At the r²SCAN+U level, VS2O8 (P1) shows an other spins edge below the valence band top of 0.55 eV and an other spins edge above the conduction band bottom of 0.93 eV. At the r²SCAN+rVV10 level, C16H20CoO10 (P-1) shows an other spins edge below the valence band top of 0.40 eV and an other spins edge above the conduction band bottom of 0.68 eV.